An ordered monolayer of the phosphonic acid C18H39O3P (R-PO(OH)2 → RPO3H* + H*, R = octadecyl, H* on a surface anion) on bare (1-102) surface of α-Al2O3 (surface density 4.11 molecules per nm², 1 in each cell) was studied in rev-vdW-DF2 (remark: not checked against measurements), where its energy of reaction per attached molecule starting from the unfunctionalised substrate and the gas (negative if downhill) equals -5.46 eV and its area-normalized reaction energy with respect to the uncoated substrate and the vapor (negative values favorable) equals -22.4 eV/nm².
Within BEEF-vdW on rev-vdW-DF2 geometries, an ordered monolayer of the alcohol C10H5F17O (R-OH → RO* + ½ H2, R = 1H,1H,2H,2H-perfluorodecyl) on adsorbate-free Pt(111) surface (surface density 3.75 molecules per nm², 1 in each cell) (remark: not checked against measurements) is found to have an energy of reaction per attached molecule starting from the unfunctionalised substrate and the gas (negative if downhill) of -0.03 eV and a bare-substrate work function of 5.92 eV.
Within optB88-vdW on rev-vdW-DF2 geometries, an ordered monolayer of the phosphonic acid C6H7O3P (R-PO(OH)2 → RPO3H* + ½ H2, R = phenyl) on bare WC(0001), ending in W (surface density 3.9 molecules per nm², 2 in each cell) (remark: not checked against measurements) is found to have an energy of reaction per attached molecule starting from the unfunctionalised substrate and the gas (negative if downhill) of -3.32 eV.
Within rev-vdW-DF2, an ordered monolayer of the carboxylic acid C7H6O2 (R-COOH → RCOO* + ½ H2, R = phenyl) on bare TiC(100) surface (surface density 3.06 molecules per nm², 2 in each cell) (remark: not checked against measurements) is found to have an energy of reaction per attached molecule starting from the unfunctionalised substrate and the gas (negative if downhill) of -1.25 eV, an area-normalized reaction energy with respect to the uncoated substrate and the vapor (negative values favorable) of -3.8 eV/nm² and a bare-substrate work function of 4.69 eV.